Simulation summary

[DFT-r2SCAN] Sc3Zr2Zn in P4/mmm, #123: magnetic moment = 0.00 μB/atom
[r²SCAN+rVV10] ordered Rb0.5K0.25Na0.25Cl in Imma, #74: valence-band separation E_v1 − E_v2 = 0.00 eV
[DFT-r2SCAN] Sc3Co8Zn in R3m: saturation magnetization = 0.76 T, spin polarization at E_F = -54 %
[r²SCAN+U] TlMn2OsO8 in Cmmm, #65: magnetic moment = 0.00 μB/atom
[r²SCAN+U shifted to the HSE06 gap] Na6TiCl8 in R-3m, #166: direct-transition absorption onset at α = 10 × 10⁴ cm⁻¹ = 6.78 eV, direct-transition absorption coefficient α(589 nm) = 0.00 per μm, ideal solar cell efficiency η (thickness L = 0.5 μm, direct absorption) = 0.4 %
[r²SCAN+rVV10] RbUSeS in R3m: colour parameter L* = 41, a* value = 1, CIELAB b* = -10, CIELAB chroma C* = 10
[DFT-r2SCAN] SrCaPdAu in F-43m, #216: theoretical band gap = 0.00 eV
[DFT-HSE06] Li2UTe3 in C2/m, #12: theoretical band gap = 1.59 eV
[r²SCAN+U] U3O8 in Cmmm, #65: K/G = 2.80, longitudinal sound velocity = 5.69 km/s, transverse sound velocity = 2.80 km/s, Debye velocity = 3.14 km/s, Debye temperature = 376 K, κ_L,min = 1.0 W/(m·K)
[DFT-r2SCAN] BaRhPtGe2 in I-4m2, #119: 4s orbital population per Ge atom (occupied states) = 1.6, band center ε_4s − E_F of occupied Ge states = -8.98 eV, 4p orbital population per Ge atom (occupied states) = 3.1, band center ε_4p − E_F of occupied Ge states = -3.49 eV
[DFT-r2SCAN] Zr2IrGe2 in C2/m, #12: interband part of Im ε(ω) at a photon energy of 0.5 eV = 38, interband part of Im ε(ω) at a photon energy of 0.75 eV = 31, interband part of Im ε(ω) at a photon energy of 1 eV = 28, interband part of Im ε(ω) at a photon energy of 1.25 eV = 24, interband part of Im ε(ω) at a photon energy of 1.5 eV = 23, interband part of Im ε(ω) at a photon energy of 2 eV = 22
[DFT-r2SCAN] Zr4Nb2C3S3 in C2/c, #15: nearest-neighbour Nb–C distance = 2.23 Å, nearest-neighbour Zr–C distance = 2.31 Å, nearest-neighbour Zr–S distance = 2.66 Å